Simulation summary

- oxygen vacancy in amorphous In–Ga–Zn–O (In:Ga:Zn = 1:1:4), Fermi level at the conduction band minimum, against ½O2: HISS (remark: a learned potential made the glass; not checked against measurements) standard deviation over samples of the lowest formation energy plus long-range migration barrier, charge +2 0.23 eV
- interstitial H in amorphous InGaZnO4 of low density (5.24 g/cm³), Fermi level at the conduction band minimum, against ½H2: DFT-r2SCAN (remark: a learned potential made the glass; the activation energy is too high, to judge by measurements) standard deviation over samples of the lowest formation energy plus long-range migration barrier, charge +1 0.17 eV